[r²SCAN] N dangling bond back-bonded to two Si with F added, near the interface of Si₃N₄ with the polar faces of Al₀.₂₅Ga₀.₇₅N, interface 2 between Al₀.₂₅Ga₀.₇₅N (N face, (0001̄)) and amorphous Si₃N₄, 1.8 Å into the Si₃N₄ (remark: one site in one model; one charge is only metastable; a lower structure may be missing; the passivant doesn't stay bonded at the defect; the defect moves or rebonds away from this site; a nearby site is lower; a lower state of another sort isn't counted; the same calculation in HSE06 missed its lab check): (-1/-2) charge transition level above the VBM of Al₀.₂₅Ga₀.₇₅N = -1.24 eV
[r²SCAN] oxygen vacancy with incorporated chlorine near the interface between amorphous HfO₂ and the amorphous InGaZnO₄ beneath it, 0.0 Å deep in a-HfO₂, measured from interface 1 (remark: one site in one model; includes a wider rearrangement of the stack; a lower structure may be missing; not checked against measurements): binding energy of Cl relative to a free Cl atom (positive if bound), Fermi level at the VBM of amorphous InGaZnO₄ = 1.92 eV, binding energy with respect to atomic Cl (positive = exothermic binding) at EF = EV + Eg/2 of amorphous InGaZnO₄ = 2.68 eV, Eb(Cl) at EF = EC of a-InGaZnO₄ (vs. free Cl atom, Eb > 0 means bound) = 3.43 eV